First-principles data

orthorhombic SrPtZn (Ima2, no. 46), biaxial ε<sub>∥</sub> = -1.6%, (001) plane; SevenNet-l3i5 (machine-learned potential); energy difference ΔE with respect to the unstrained lattice 3.256 meV per atom; mean biaxial stress (tension positive) -1.430 GPa
fluorite-type NiSi<sub>2</sub>, strained +2.25% in shear between [001] and [110]; SevenNet-l3i5 (machine-learned potential); energy difference ΔE with respect to the unstrained lattice 0.491 meV per atom; τ 0.524 GPa
monoclinic In<sub>2</sub>Ga<sub>8</sub>As<sub>5</sub>Sb<sub>5</sub> (Cm, no. 8), biaxially strained by +2% in the (001) plane, cell otherwise fixed; PET-OMat-S (machine-learned potential); energy difference ΔE with respect to the unstrained lattice 7.736 meV per atom; mean biaxial stress (tension positive) 2.116 GPa
trigonal ordered Mg<sub>0.375</sub>Zn<sub>0.625</sub>O (P3m1, no. 156), uniaxial strain ∥ [1-100]: +2%; rigid-ion Morse (force field); energy difference ΔE with respect to the unstrained lattice 1.381 meV per atom; tension-positive uniaxial stress 1.905 GPa
orthorhombic AuCuSn<sub>8</sub> (C222, no. 21), uniaxial strain ∥ [100]: +1%; MACE-MPA-0 (machine-learned potential); energy difference ΔE with respect to the unstrained lattice 0.293 meV per atom; tension-positive uniaxial stress 0.371 GPa
trigonal GeSi<sub>3</sub>C<sub>3</sub>Sn (P3m1, no. 156), biaxial ε<sub>∥</sub> = +3%, (0001) plane; GGA-PBEsol (remark: doubtful); energy difference ΔE with respect to the unstrained lattice 19.25 meV per atom
high quartz (SiO<sub>2</sub>), under uniaxial strain of +3% in the [0001] direction, other dimensions fixed; Tersoff (force field); energy difference ΔE with respect to the unstrained lattice 6.435 meV per atom; tension-positive uniaxial stress 4.783 GPa
rhombohedral In<sub>2</sub>S<sub>3</sub> (R-3m, no. 166), biaxial ε<sub>∥</sub> = -0.75%, (0001) plane; LDA; energy difference ΔE with respect to the unstrained lattice 1.141 meV per atom; mean biaxial stress (tension positive) -1.164 GPa
Li6O2ClBr (P4/mmm), +3.6% uniaxial strain along [001]; r²SCAN+D4; energy difference ΔE with respect to the unstrained lattice 3.136 meV per atom; tension-positive uniaxial stress 2.631 GPa
Zn2SSe (P3m1), -0.8% biaxial strain in the (0001) plane; PET-OMat-S (machine-learned potential); energy difference ΔE with respect to the unstrained lattice 1.141 meV per atom; mean biaxial stress (tension positive) -1.062 GPa
Ge3Si (P-4m2), +1.5% shear strain between [100] and [001]; PET-OMat-S (machine-learned potential); energy difference ΔE with respect to the unstrained lattice 1.037 meV per atom; τ 0.926 GPa
wurtzite GaN, uniaxial strain ∥ [11-20]: +1%; Tersoff (force field); energy difference ΔE with respect to the unstrained lattice 0.920 meV per atom; tension-positive uniaxial stress 2.623 GPa
tetragonal ordered W<sub>0.5</sub>Mo<sub>0.5</sub>O<sub>3</sub> (P4cc, no. 103), uniaxial strain ∥ [001]: +0.75%; GGA-PBEsol; energy difference ΔE with respect to the unstrained lattice 0.243 meV per atom; tension-positive uniaxial stress 1.041 GPa
orthorhombic Pb<sub>3</sub>ZrTi<sub>2</sub>O<sub>9</sub> (Pmm2, no. 25), biaxial ε<sub>∥</sub> = +1%, (001) plane; GGA-PBEsol; energy difference ΔE with respect to the unstrained lattice 1.417 meV per atom; mean biaxial stress (tension positive) 1.748 GPa
orthorhombic La<sub>2</sub>Ni<sub>2</sub>GaAs (Imm2, no. 44), biaxial ε<sub>∥</sub> = +1.5%, (001) plane; SevenNet-0 (machine-learned potential); energy difference ΔE with respect to the unstrained lattice 1.900 meV per atom; mean biaxial stress (tension positive) 0.958 GPa
WTiO4 (Pmn21), +3.6% shear strain between [010] and [001]; PET-MAD-S 1.6 (machine-learned potential); energy difference ΔE with respect to the unstrained lattice 10.97 meV per atom; τ 8.992 GPa
monoclinic MnVNP (Cc, no. 9), biaxial ε<sub>∥</sub> = +0.8%, (001) plane; GGA-PBEsol; energy difference ΔE with respect to the unstrained lattice 0.898 meV per atom; mean biaxial stress (tension positive) 1.815 GPa
VWO5 (Pmm2), +4.5% biaxial strain in the (001) plane, other dimensions held; PET-OMat-S (machine-learned potential); energy difference ΔE with respect to the unstrained lattice 60.73 meV per atom; mean biaxial stress (tension positive) 14.39 GPa
PbBr<sub>2</sub>, 2D sheet, in-plane ε<sub>xx</sub> = ε<sub>yy</sub> = +2.4%; BLYP; energy difference ΔE with respect to the unstrained lattice 4.771 meV per atom; mean normal membrane stress (tension positive) 0.443 N/m
MoTe2, sheet, -1% biaxial strain in its plane; r²SCAN; energy difference ΔE with respect to the unstrained lattice 2.865 meV per atom; mean normal membrane stress (tension positive) -1.130 N/m
alpha-SnSe, biaxial ε<sub>∥</sub> = -2.4%, (100) plane; LDA; energy difference ΔE with respect to the unstrained lattice 9.130 meV per atom; mean biaxial stress (tension positive) -2.196 GPa
orthorhombic SnGe<sub>2</sub>SiO<sub>8</sub> (Cmm2, no. 35), biaxial ε<sub>∥</sub> = +2%, (001) plane; rigid-ion Morse (force field); energy difference ΔE with respect to the unstrained lattice 11.13 meV per atom; mean biaxial stress (tension positive) 8.731 GPa
CaC2-type BaO<sub>2</sub>, under uniaxial strain of +2% in the [100] direction, other dimensions fixed; PET-OMat-S (machine-learned potential); energy difference ΔE with respect to the unstrained lattice 2.560 meV per atom; tension-positive uniaxial stress 2.315 GPa
monoclinic Sc<sub>2</sub>InAl<sub>3</sub>Mg<sub>3</sub>O<sub>12</sub> (Cm, no. 8), biaxially strained by +1.5% in the (001) plane, cell otherwise fixed; GGA-PBEsol; energy difference ΔE with respect to the unstrained lattice 5.434 meV per atom; mean biaxial stress (tension positive) 5.547 GPa